Calculated properties

Calculations on the bound vacancy–oxygen pair in tungsten (Im-3m, #229) (equilibrated vacancies, P_O2 = 1 bar, provided no compound phase forms) with r2SCAN+rVV10 on rescaled r2SCAN geometries (remark: not checked against measurements) yield a log₁₀ solubility of O (O/host atomic ratio) at 100 °C of -18.9, a log₁₀ solubility of O (O/host atomic ratio) at 400 °C of -12.1 and a log₁₀ solubility of O (O/host atomic ratio) at 800 °C of -8.9.
Calculations on interstitial O in Ti5Si3 (P63/mcm) (under 1 bar of O2, if no compound forms) with r2SCAN+rVV10 on rescaled r2SCAN geometries (remark: not checked against measurements; beyond the dilute limit, so only a formal value) yield a log₁₀ solubility of O (O/host atomic ratio) at 100 °C of 73.8, a log₁₀ solubility of O (O/host atomic ratio) at 400 °C of 38.6 and a log₁₀ solubility of O (O/host atomic ratio) at 800 °C of 22.3.
Calculations on an interstitial O atom in scandium trialuminide (Pm-3m, #221) (in equilibrium with O2 at 1 bar, compound phases excluded) with PBEsol on rescaled r2SCAN geometries (remark: not checked against measurements; beyond the dilute limit, so only a formal value) yield a log₁₀ solubility of O (O/host atomic ratio) at 100 °C of 34.3, a log₁₀ solubility of O (O/host atomic ratio) at 400 °C of 17.0 and a log₁₀ solubility of O (O/host atomic ratio) at 800 °C of 9.1.
Calculations on an interstitial O atom in rhodium aluminide (Pm-3m, #221) (in equilibrium with O2 at 1 bar, compound phases excluded) with r2SCAN+rVV10 on rescaled r2SCAN geometries (remark: not checked against measurements) yield a log₁₀ solubility of O (O/host atomic ratio) at 100 °C of -8.2, a log₁₀ solubility of O (O/host atomic ratio) at 400 °C of -6.4 and a log₁₀ solubility of O (O/host atomic ratio) at 800 °C of -5.5.
With RPBE on rescaled r2SCAN geometries, we obtain for an interstitial O atom in IrAl (Pm-3m, #221) (in equilibrium with O2 at 1 bar, compound phases excluded) (remark: not checked against measurements; the real crystal is probably full of vacancies, unlike this ideal one) a log₁₀ solubility of O (O/host atomic ratio) at 100 °C of -20.4, a log₁₀ solubility of O (O/host atomic ratio) at 400 °C of -13.2 and a log₁₀ solubility of O (O/host atomic ratio) at 800 °C of -9.8.
Calculations on an interstitial O atom in cobalt monosilicide (P2_13, #198) (in equilibrium with O2 at 1 bar, compound phases excluded) with r2SCAN+rVV10 on rescaled r2SCAN geometries (remark: not checked against measurements) yield a log₁₀ solubility of O (O/host atomic ratio) at 100 °C of -21.0, a log₁₀ solubility of O (O/host atomic ratio) at 400 °C of -13.8 and a log₁₀ solubility of O (O/host atomic ratio) at 800 °C of -10.4.
Calculations on interstitial O in Ni2Si (Pnma) (under 1 bar each of H2O and H2, if no compound forms) with PBEsol on rescaled r2SCAN geometries (remark: not checked against measurements) yield a log₁₀ solubility of O (O/host atomic ratio) at 100 °C of -36.6, a log₁₀ solubility of O (O/host atomic ratio) at 400 °C of -21.3 and a log₁₀ solubility of O (O/host atomic ratio) at 800 °C of -14.0.